Simulation summary

monoclinic Pb3Se2I2 [C2/m] was studied in r2SCAN+rVV10, where its principal component of the electric field gradient at the selenium site equals -5.52 ×10²¹ V/m², its quadrupole asymmetry parameter for selenium equals 0.42, its principal component of the electric field gradient at the iodine site equals 13.4 ×10²¹ V/m², its quadrupole asymmetry parameter for iodine equals 0.72, its modulus of the iodine nuclear quadrupole coupling e²Qq/h equals 222 MHz and its highest zero-field quadrupole resonance frequency of the I nuclei equals 61.5 MHz.

Within r2SCAN+rVV10 shifted to the HSE06 gap, monoclinic NaCa2InCl8 [P2/m] is found to have a refractive index at 589 nm at 33° to the c axis of 1.73, a n(589 nm) at 32° from the a axis of 1.74 and a n_b(589 nm) of 1.76.

orthorhombic La3Ag9Ga2 [Immm] was studied in r2SCAN, where its volume per atom equals 22 Å³/atom.

Within r2SCAN, Th6AsP2S3 [C2/m] is found to have a ρλ figure of merit along the worst transport axis of 15.9 ×10⁻¹⁶ Ω m².